Simulation summary

* Sr2MnScO6 in Fm-3m: r2SCAN+U interband ε2 (0.5 eV) 6.1, interband ε2 (0.75 eV) 1.5, interband ε2 (1 eV) 0.39, interband ε2 (1.25 eV) 0.09, interband ε2 (1.5 eV) 0.04, interband ε2 (2 eV) 0.07
* Ba3TiNb2O9 in P-3m1: r2SCAN+U mean Bader charge (Ba) 1.57 e, mean Bader charge (Ti) 2.18 e, mean Bader charge (Nb) 2.58 e, mean Bader charge (O) -1.34 e
* Cu4Zn5Al in C2/m: r2SCAN states at the Fermi level per eV per atom of its element (Cu 3d) 0.073, states at the Fermi level per eV per atom of its element (Zn 3d) 0.006, states at the Fermi level per eV per atom of its element (Al 3p) 0.49
* BaEu in P4/nmm: r2SCAN electrons outside the atoms per formula unit 0.03
* Sr2MgRuO6 in R-3: r2SCAN states at the Fermi level 0.37 per eV per atom
* Ba4AsN in P2/m: r2SCAN+rVV10 energy of formation -0.78 eV per atom
* TiVO3 in P1: HSE06 sizes of the largest moments within atomic spheres (V) 2.02 μB
* PdZn3Al12 in P4/mmm: r2SCAN energy of formation -0.06 eV per atom
* La2Ir2Ge in C2/c: r2SCAN plasma frequency 2.33 eV, rms Fermi velocity 2.85 ×10⁵ m/s, resistivity times mean free path 27.7 ×10⁻¹⁶ Ω m², lowest plasma frequency 2.11 eV, highest plasma frequency 2.71 eV, resistivity times mean free path along best axis 21.3 ×10⁻¹⁶ Ω m²
* Cs3LaBi2O6 in P-3m1: r2SCAN+rVV10 energy of formation -2.01 eV per atom
* ordered Fe3Ga0.2Al0.8 in P4/mmm: r2SCAN energy of formation -0.17 eV per atom
* TlCeP2Se6 in P2_1/c: r2SCAN+rVV10 distance to the next valence band of its spin 0.00 eV, distance to the valence top of the other spin 0.41 eV